Calculated properties

Bi1 Sb7 Te12 (space group C2/m), phosphorus in an interstitial position by the study of a defect (r2SCAN+rVV10, against HSE06's band edges) => defect's formation energy in mid-gap, under the growth that favours it 1.77 eV, interstitial's formation energy in mid-gap, from its element 1.77 eV
Ta11PtSi24 (space group C2), (110) surface by r2SCAN => surface energy 1.92 J/m²